{"compound": "monoclinic hafnium(IV) oxide", "system": "Ti_Hf, most favourable atomic arrangement for each defect charge", "method": "DFT (r2SCAN)", "remark": "not checked against measurements", "(0/1-) CTL above the VBM [eV]": 3.31, "rate of change with pressure of E_T − E_V for the (0/-1) level [meV/GPa]": 25, "linear pressure coefficient of E_CBM − ε(0/-1) [meV/GPa]": -20}
{"compound": "O at an interstitial site in amorphous In-Zn oxide (In:Zn = 5:1 at. ratio)", "system": "mean across sites", "method": "hybrid DFT (HSE06)", "remark": "a learned potential made the glass; not checked against measurements, and a related check on crystals missed", "(0/2-) CTL above the VBM [eV]": 1.46}
{"compound": "wurtzite gallium mononitride", "system": "Ge_N, net spin moment: 1 μB for charge +4, 2 μB for charge +3, metastable defect configuration for charge +4", "method": "hybrid DFT (HSE06)", "remark": "it has rearranged away from the named sites; one charge is never the lowest (negative U); the same atoms are lower as another defect; the spin is unsure", "(4+/3+) CTL above the VBM [eV]": 0.29, "(4+/3+) CTL below the CBM [eV]": 2.93}
{"compound": "inverse spinel dizinc stannate", "space_group": "P4122, #91", "system": "Au_Zn, 4c Wyckoff site, 4 O neighbors, mean distance 1.99 Å", "method": "DD-RSH-CAM", "remark": "spin-orbit coupling matters here, and is left out; less sure for a partly filled d or f shell; the carriers may be the host's own; a charge may not be stable; the host's gap may be too wide; this method missed its lab check", "(3+/1+) CTL above the VBM [eV]": 1.64, "(3+/1+) CTL below the CBM [eV]": 3.14}
{"compound": "interstitial O in amorphous In-Ga-Zn oxide (In:Ga:Zn = 3:1:2)", "system": "at a site where it rests at charge 0 as a peroxide ion, with O bonded to Ga at 1.95 Å, Zn at 2.38 Å, and O bonded to Zn at 1.98 Å, In at 2.40 Å, In at 2.50 Å", "method": "hybrid DFT (HSE06)", "remark": "a learned potential made the glass; not checked against measurements, and a related check on crystals missed; one site in one model; includes a lasting rearrangement of the glass", "(0/2-) CTL above the VBM [eV]": 1.67}
{"compound": "Si2ON2", "space_group": "Cmc21", "system": "Pt on Si's site", "method": "DD-RSH-CAM", "remark": "spin-orbit coupling matters here, and is left out; less sure for a partly filled d or f shell; the host's gap may be too wide", "(2-/3-) CTL above the VBM [eV]": 5.81, "(2-/3-) CTL below the CBM [eV]": 2.30, "(3-/4-) CTL above the VBM [eV]": 6.60, "(3-/4-) CTL below the CBM [eV]": 1.50}
{"compound": "1T-HfS2 (monolayer, free-standing), defect: Ti adatom", "method": "dielectric-dependent range-separated hybrid r²SCAN", "remark": "depends on the cell's size; such values missed their lab check", "(0/1-) CTL above the VBM [eV]": 2.51, "(0/1-) CTL below the CBM [eV]": 0.55, "(0/-1) charge transition level relative to the vacuum level [eV]": -4.99}
{"compound": "ordered InAs0.25P0.75", "space_group": "P-43m, #215", "system": "Mo_i, ordered alloy", "method": "r²SCAN+rVV10 with HSE06 band edges", "remark": "a lower state may be missing; less sure for a partly filled d or f shell; an unsure finite-size correction; a charge may not be stable", "(3+/2+) CTL above the VBM [eV]": 0.32, "(3+/2+) CTL below the CBM [eV]": 0.83}
{"compound": "substitutional N on the O site in amorphous In-Ga-O (In:Ga = 3:1)", "system": "4-fold O site, pre-defect distances 1.89/1.98 Å to Ga and 2.15/2.45 Å to In", "method": "DFT (r2SCAN)", "remark": "a learned potential made the glass; not checked against measurements, and a related check on crystals missed; one site in one model", "(1+/1-) CTL above the VBM [eV]": 1.04}
{"compound": "alpha-Si3N4", "space_group": "P31c", "system": "Se on N's site, on the 6c site with 3 Si neighbours at a mean 1.73 Å", "method": "G₀W₀@r²SCAN + r²SCAN relaxation energies", "remark": "an unsure finite-size correction; a charge may not be stable; the host's gap may be too narrow; not converged with the cell's size; not checked against measurements", "(2-/3-) CTL above the VBM [eV]": 5.31}
{"compound": "ordered Ge0.25Si0.75", "space_group": "P-4m2, #115", "system": "O_Ge, ordered alloy", "method": "G₀W₀@r²SCAN + r²SCAN relaxation energies", "remark": "not converged with the cell's size; not checked against measurements", "(0/1-) CTL above the VBM [eV]": 0.86}
{"compound": "yttrium atom replacing tungsten in a free-standing 2H-WS2 monolayer", "method": "r²SCAN+rVV10 with spin–orbit coupling", "remark": "such values missed their lab check", "(1-/2-) CTL above the VBM [eV]": 1.73, "(1-/2-) CTL below the CBM [eV]": -0.02, "(-1/-2) charge transition level relative to the vacuum level [eV]": -3.99}
{"compound": "O at an interstitial site in amorphous Ga-Zn oxide (Ga:Zn = 1:1 at. ratio)", "system": "at a site where it rests at charge 0 as a peroxide ion, with O bonded to Ga at 1.98 Å, Zn at 2.15 Å, and O bonded to Ga at 1.92 Å, Zn at 1.98 Å, Zn at 2.15 Å", "method": "hybrid DFT (HSE06)", "remark": "a learned potential made the glass; not checked against measurements, and a related check on crystals missed; one site in one model", "(0/2-) CTL above the VBM [eV]": 1.65}
{"compound": "diamond cubic elemental silicon", "system": "Ta_i, N↑ − N↓ equivalent to 3 μB at q = +2 and 2 μB at q = +1", "method": "DD-r²SCAN", "remark": "the spin is unsure", "(2+/1+) CTL above the VBM [eV]": 0.24, "(2+/1+) CTL below the CBM [eV]": 0.91, "experiment": "Si (Fd-3m): defect level above the valence band 0.19 eV (single crystal, for Ta, double donor, interstitial Ta, DLTS), defect level above the valence band 0.24 eV (for Ta, double donor, interstitial)"}
{"compound": "free-standing InSe monolayer with Se at the In site", "method": "hybrid DFT (HSE06)", "remark": "such values missed their lab check", "(1+/0) CTL above the VBM [eV]": 0.65, "(1+/0) CTL below the CBM [eV]": 1.62, "(+1/0) charge transition level relative to the vacuum level [eV]": -5.79, "(0/1-) CTL above the VBM [eV]": 1.12, "(0/1-) CTL below the CBM [eV]": 1.15, "(0/-1) charge transition level relative to the vacuum level [eV]": -5.32}
{"compound": "calcium difluoride", "space_group": "Fm-3m, #225", "system": "La_Ca, most favourable atomic arrangement for each defect charge", "method": "DFT (r2SCAN)", "remark": "not checked against measurements", "(1+/0) CTL above the VBM [eV]": 7.38, "rate of change with pressure of E_T − E_V for the (+1/0) level [meV/GPa]": 17, "linear pressure coefficient of E_CBM − ε(+1/0) [meV/GPa]": 50}